{"formula": "tetragonal BiSn₄Te₅", "sg": "I4/m", "xc": "r²SCAN+rVV10", "volume [Å³/atom]": 32.0}
{"formula": "monoclinic Br₄NaRbTl₂", "sg": "P2/m", "xc": "r²SCAN+rVV10", "nearest neighbours (Na–Br) [Å]": 3.09, "nearest neighbours (Tl–Br) [Å]": 3.24, "nearest neighbours (Rb–Br) [Å]": 3.29}
{"formula": "monoclinic BiCeNa₂Se₄", "sg": "P2/m", "xc": "r²SCAN+rVV10", "site moments (Ce) [μB]": 1.01}
{"formula": "monoclinic BiCa₄Si", "sg": "C2/c", "xc": "r2SCAN", "energy of formation [eV/atom]": -0.65}
{"formula": "cubic Cr₄GaW", "sg": "F4̄3m", "xc": "r2SCAN", "plasma frequency [eV]": 4.65, "rms Fermi velocity [×10⁵ m/s]": 4.40, "resistivity times mean free path [×10⁻¹⁶ Ω m²]": 10.2}
{"formula": "monoclinic Br₄CsPa", "sg": "C2/m", "xc": "r²SCAN+rVV10", "electron density of states mass [m_e]": 1.1, "effective density of conduction states at 300 K [per cm³]": 2.7e+19, "distance to the next conduction band of its spin [eV]": 0.92, "distance to the conduction bottom of the other spin [eV]": 0.54, "hole mass [m_e]": 27, "hole density of states mass [m_e]": 13}
{"formula": "monoclinic CaO₆OsTl₂", "sg": "C2/m", "xc": "r2SCAN", "volume [Å³/atom]": 14.5}
{"formula": "TiTaCAs", "sg": "P-3m1", "xc": "r2SCAN", "states at the Fermi level [per eV per atom]": 0.18}